Computed values

AgP2YZn (No. 156), gap: HSE06, wavelength: 589, thickness: 500
functional: r2SCAN with independent particles and HSE06's gap, at long wavelengths
n(0) (IPA): 3.65
Δn(ω→0) in the IPA: 0.036